DFT results

ordered Ta0.5Nb0.5As0.5P0.5 [Imm2, orthorhombic], point defect Sn_As, 11.1% Sn doping by PBEsol => N(E) within ~0.4 eV of EF 0.264 states/eV per atom
TiMoS2Se2 [P3m1, trigonal] by rev-vdW-DF2 => N(E) within ~0.4 eV of EF 0.306 states/eV per atom